Calculated properties

With DFT (LDA), we obtain for Zn₂SeTe (No. 156) (remark: doubtful: the gap is so narrow that the bands may be inverted) a me* of 0.05 mₑ.
Calculations on La₂HfN₂S₂ (No. 187) with DFT-r2SCAN yield a length of lattice vector a of 3.688 angstrom, a lattice constant c of 12.01 angstrom, a D_calc of 6.436 g/cc and an average nearest-neighbor distance of 2.488 angstrom.
Calculations on GaGe₂SbTe₅ (No. 156) ((0001) biaxial strain, ε = +1.5%) with LAK (remark: doubtful) yield an average DOS within approximately ±0.2 eV of the Fermi level of 0.202 states/eV per atom.
Calculations on ScGaAl₂N₄ (No. 8) with DFT-PBEsol yield a formation energy of -1.27 eV/atom.
With rev-vdW-DF2, we obtain for hexabromodisilane (No. 12) (applied [100]–[010] shear of +2.25%) a lowest optical phonon frequency at Γ (imaginary shown as negative) of 22.14 cm^-1.
With WC, we obtain for In₂AlSbAs₂ (No. 44) a θD^el of 252.6 K.
With GFN1-xTB (tight binding), we obtain for GeSi₆ (No. 160) ((0001) biaxial strain, ε = -1%) an orientationally averaged effective hole mass (harmonic average) of 0.301 mₑ, a strain energy of 2.498 meV/atom and an average in-plane normal stress (+ tensile, − compressive) of -1.812 GPa.
With DFT-PBE, we obtain for IGZO (No. 160) (under uniaxial strain of +1% in the [112̄0] direction) a lattice constant c of 26.08 angstrom, a D_calc of 6.095 g/cc, an average nearest-neighbor distance of 2.011 angstrom, a minimum first-shell distance around In of 2.211 angstrom, a longest center-to-vertex distance in the In coordination polyhedron of 2.230 angstrom and a mean transverse normal strain of -0.342 %. In the lab, InGaZnO4 (R-3m) shows a density of 6.1 g/cm³ (single crystal, epitaxial film, X-ray reflectivity).